{"compound": "ordered Hf₀.₅Zr₀.₅O₂", "space_group": "#7", "system": "Al–La defect pair (AlHf–LaHf), polar orthorhombic phase, Hf and Zr in alternate (001) planes, charge -1, spin 1/2, about C1 symmetry, nucleus: Zr with 7 O at 2.02 to 2.28 Å, 2.28 Å from the atom with the most spin", "method": "r2SCAN on HSE06 geometries", "remark": "this charge is never the stable one", "⁹¹Zr quadrupole coupling constant CQ [MHz]": -34.0, "site spin magnetisation (Voronoi-cell integration) [electrons]": -0.007}
{"compound": "monoclinic zirconia", "system": "Nb substituting for Zr (NbZr), charge -1, spin 1, about C1 symmetry, nucleus: Zr with 7 O at 2.05 to 2.29 Å, 3.43 Å from the atom with the most spin", "method": "PBEsol on HSE06 geometries", "remark": "not checked against measurements", "⁹¹Zr quadrupole coupling constant CQ [MHz]": -20.0}